First-principles data

DFT-PBEsol gives the FeNiF4 (010) surface (Cmmm, orthorhombic) (film thickness 13.4 Å) a surface formation energy of 0.39 J m-2.

PBE+D3(BJ) predicts that Mo3S4Se2 (Cm, monoclinic) has a bulk modulus K of 60 GPa.

SevenNet-l3i5 (machine-learned potential) gives a neutral O interstitial (O_i) in PdAu (R-3m, rhombohedral) (+0.8% biaxial strain in the (0001) plane (cubic {111}), 32-atom supercell, Au-rich conditions) a formation enthalpy of 0.50 eV.

DFT-PBE predicts that the AuGa (001) surface (Pnma, orthorhombic) (film thickness 6.5 Å) (remark: doubtful) has a density of states N(E) averaged over approximately E_F ± 0.2 eV of 0.285 states/eV per atom.

DFT-r2SCAN gives zirconium carbosulfide MAX phase a unit-cell parameter a of 3.428 Å and a lattice parameter c of 12.19 Å. In experiments on Zr2CS (P63/mmc), a = 3.4, c = 12.11 Å (hexagonal).

revPBE predicts that the (001) surface of InBi (P4/nmm) (4.9 Å film) (remark: doubtful: it includes the strain energy of another functional's geometry) has a surface formation energy of 0.06 J m-2.

PBE+D3 gives LiGaSSe (Pmn21, orthorhombic) a computed largest E_g near the Fermi energy of 0.720 eV and a computed HOMO-LUMO energy gap ΔE_HL of 0.720 eV.

DFT (LDA) predicts that a neutral Mo-on-Nb antisite (MoNb) in NbMo2S3Se3 (P3m1, trigonal) (simulation box of 36 atoms) (remark: doubtful) has a density of states N(E) averaged over approximately E_F ± 0.4 eV of 0.217 states/eV per atom.

B3LYP gives a sheet of WSeTe (R3m, rhombohedral) (2 layers thick) (remark: doubtful) an ionization energy of 4.39 eV.

DFT-PBE predicts that the HfZrN2 (11-20) surface (P-6m2, hexagonal) (film thickness 7.9 Å) has a density of states N(E) averaged over approximately E_F ± 0.2 eV of 0.531 states/eV per atom.

PBEsol0 gives a neutral Se-on-W antisite (SeW) in WSe2 (tungsten diselenide) (P63/mmc, hexagonal) (24-atom supercell at -1.2% (0001) epitaxial strain) (remark: doubtful) a net μ_spin per cell of 0.500 Bohr magnetons and a largest atomic spin magnetic moment of 0.116 Bohr magnetons.

RPBE predicts that Mg2HgZn3O6 (C2, monoclinic) has a computed band gap of 0.78 eV.

SevenNet-0 (machine-learned potential) gives a neutral Sn vacancy (4-fold site) in spinel Sn3N4 (Fd-3m) (28-atom cell, Sn-rich) a formation enthalpy of 7.47 eV.

DFT-PBEsol gives Bi at the Pb position (BiPb) in Ag5Pb2O6 (P-31m, trigonal) (1 of 4 replaced) a density of states N(E) averaged over approximately E_F ± 0.4 eV of 0.090 states/eV per atom.

PET-MAD-S 1.6+D3(BJ) (machine-learned potential) gives Al3GaP4 (P-43m, cubic) a ΔE_mix vs. F-43m GaP and F-43m AlP of 0.696 meV/atom.

DFT-PBE predicts that In4BrClI2 (Cm) (remark: doubtful: it includes the strain energy of another functional's geometry) has an E_form of -0.66 eV atom⁻¹.

r²SCAN+D3(BJ) predicts that BiAsSb2S6 (Cm) (remark: doubtful) has an average electron effective mass of 0.38 m_0.

AM05 gives Fe3CoPdNi (Amm2, orthorhombic) a density of states N(E) averaged over approximately E_F ± 0.2 eV of 0.864 states/eV per atom, a spin polarisation near the Fermi level of -54.84 % and a largest atomic spin magnetic moment of 2.716 Bohr magnetons.

rev-vdW-DF2 predicts that a neutral Ta vacancy (VTa) in TaWSSe3 (P3m1, trigonal) (simulation box of 24 atoms) has a density of states N(E) averaged over approximately E_F ± 0.4 eV of 0.299 states/eV per atom.

DFT (LDA) predicts that the SnGe (100) surface (Fmmm, orthorhombic) (film thickness 11.0 Å) (remark: doubtful) has a density of states N(E) averaged over approximately E_F ± 0.2 eV of 0.514 states/eV per atom.

DFT-PBE predicts that the delta-tungsten mononitride (11-20) surface (film thickness 7.2 Å) has an average distance from each atom to its closest neighbor of 2.143 Å, a film thickness t from the outermost nuclear positions of 5.609 Å and a shortest interatomic distance of 2.108 Å.

PBE+D3(BJ) gives the Cu2Al3 (10-10) surface (P-3m1, trigonal) (film thickness 3.6 Å) a work function Φ of 4.31 eV.

DFT-PBEsol predicts that neutral interstitial Ga (Ga_i) in Pt2Ga3 (P-3m1, trigonal) (30-atom supercell, Pt-rich conditions) has a formation enthalpy of 2.42 eV.

PBE+D3(BJ) predicts that the alpha-lithium aluminate (11-20) surface (R-3m, rhombohedral) (film thickness 8.4 Å) has an ionization energy of 5.85 eV.

DFT-PBE gives La2SSe2 (P-6m2) a computed band gap of 1.29 eV.

DFT-PBEsol predicts that In3GaAs4 (P3m1, trigonal) has a density of 5.513 g cm⁻³, an average distance from each atom to its closest neighbor of 2.567 Å, a unit-cell parameter a of 4.224 Å, a lattice parameter c of 13.92 Å, an average distance from In to its 4 nearest neighbors of 2.618 Å and an average distance from Ga to its 4 nearest neighbors of 2.527 Å.

DFT-r2SCAN gives a neutral O vacancy (Vac_O) (site 1 of 8) in Hf2TiVO8 (Pm, monoclinic) (simulation box of 24 atoms) a computed largest E_g near the Fermi energy of 2.315 eV and a computed HOMO-LUMO energy gap ΔE_HL of 0.231 eV.

DFT-PBEsol predicts that the B1 niobium carbide (001) surface (film thickness 13.4 Å) has a density of states N(E) averaged over approximately E_F ± 0.2 eV of 0.339 states/eV per atom.

DFT-r2SCAN gives B at the C position (BC) (4-fold site) in WSiC2 (P63mc, hexagonal) (1 of 16 replaced) a density of states N(E) averaged over approximately E_F ± 0.4 eV of 0.347 states/eV per atom.

LAK predicts that In3NPAs (P3m1, trigonal) has a density of states N(E) averaged over approximately E_F ± 0.4 eV of 0.076 states/eV per atom.

HSE06@PBE predicts that ZrSi3O8 (Cmmm, orthorhombic) has a computed minimum direct band gap of 5.106 eV.

DFT-PBE predicts that the (11-20) surface of SnSiC2 (P63mc) (8.4 Å film) has a surface formation energy of 1.72 J m-2.